Cu2RuO5 (Cmmm)
functional: r2SCAN
volume per atom: 12 Å^3/atom